Calculated properties

According to vdW-DF3-opt2, Mg7CuPb4 (space group Imm2) (close pair) (remark: doubtful: it includes the strain energy of another functional's geometry) has a pair binding energy (negative = bound) of -0.113 eV.
According to DFT (r2SCAN), Ru₁₇Zr (space group P6̄m2) (dopants far apart) (remark: doubtful) has a pair binding energy (negative = bound) of 0.168 eV.
According to hybrid DFT (HSE06), PbTa₇W₈ (space group Amm2) (middle dopant pair) (remark: doubtful: it includes the strain energy of another functional's geometry) has a pair binding energy (negative = bound) of -0.005 eV.
At the r2SCAN+SOC level, Ir₆MoTa₅ (space group Cm) (closely spaced impurity pair) (remark: doubtful: it includes the strain energy of another functional's geometry) shows a pair binding energy (negative = bound) of 0.112 eV.
According to DFT (r2SCAN), Zr6NiSi5 (space group Amm2) (middle pair) (remark: doubtful) has a pair binding energy (negative = bound) of 0.508 eV.
According to CHGNet 0.3.0 (machine-learned potential), CS₇Zn₈ (space group P3m1) (middle dopant pair) has a pair binding energy (negative = bound) of 0.176 eV.
At the hybrid DFT (HSE06) level, Ga2Al10SiAs5Sb6 (space group Cm) (far pair) (remark: doubtful: it includes the strain energy of another functional's geometry) shows a pair binding energy (negative = bound) of 0.035 eV.
At the PET-OMAD-S (machine-learned potential) level, Nb₉S₈Se (space group Cc) (middle dopant pair) shows a pair binding energy (negative = bound) of 0.059 eV.
According to DFT (PBEsol), B₇PTa₄ (space group P6/mmm) (dopants far apart) (remark: doubtful) has a pair binding energy (negative = bound) of -1.024 eV.
At the MS0 level, CdMg₂Se₈Zn₅ (space group P1) (closely spaced impurity pair) (remark: doubtful: it includes the strain energy of another functional's geometry) shows a pair binding energy (negative = bound) of -0.125 eV.
At the hybrid DFT (HSE06) level, Hf₁₁O₃W (space group P1) (closely spaced impurity pair) (remark: doubtful: it includes the strain energy of another functional's geometry) shows a pair binding energy (negative = bound) of -0.639 eV.
At the r2SCAN+SOC level, GaIn₃La₃Zn₈ (space group P1̄) (middle dopant pair) (remark: doubtful: it includes the strain energy of another functional's geometry) shows a pair binding energy (negative = bound) of 0.036 eV.
At the BEEF-vdW level, Ge₁₄Sb₂Se₁₉ (space group R3) (dopants far apart) (remark: doubtful: it includes the strain energy of another functional's geometry) shows a pair binding energy (negative = bound) of -0.487 eV.
At the DFT (r2SCAN) level, Co₇Fe₈Re (space group I4/mmm) (closely spaced impurity pair) (remark: doubtful) shows a pair binding energy (negative = bound) of -0.333 eV.
At the r2SCAN+D3(BJ)-ATM level, AlAs₇Ga₇Si (space group P1) (closely spaced impurity pair) (remark: doubtful) shows a pair binding energy (negative = bound) of -0.016 eV.
At the hybrid DFT (HSE06) level, Mg3Al2Pb10S15 (space group P1) (close pair) (remark: doubtful: it includes the strain energy of another functional's geometry) shows a pair binding energy (negative = bound) of -0.547 eV.